DFT results

compound, space group, system, method, computed electronic band gap [eV]
Cd3PbSeTe3, P3m1, on the lattice of Cd3HgSeTe3, GW (G0W0@HSE06), 1.5